DFT results

Calculations on Pt5Se4 (space group P21/c) with GGA-PBEsol yield an intrinsic resistivity at 300 K of 22.0 μΩ cm.
Calculations on FePd2 (space group No. 139) with GGA-PBEsol yield an intrinsic resistivity at 300 K of 2.3 μΩ cm.
Calculations on Ir2GaAl (space group No. 123) with PBEsol+SOC yield an intrinsic resistivity at 300 K of 11.0 μΩ cm.
Calculations on CaF2-type PtAl2 with r²SCAN yield an intrinsic resistivity at 300 K of 6.9 μΩ cm.
Calculations on ScCuGa2 (space group No. 63) with r²SCAN yield an intrinsic resistivity at 300 K of 23.0 μΩ cm.
With r²SCAN, we obtain for Y2NiCu (space group No. 38) an intrinsic resistivity at 300 K of 24.0 μΩ cm.
Calculations on LuZnSn2 (space group No. 129) with r²SCAN yield an intrinsic resistivity at 300 K of 26.0 μΩ cm.
Calculations on CaMg2Au4 (space group No. 139) with r²SCAN yield an intrinsic resistivity at 300 K of 11.0 μΩ cm.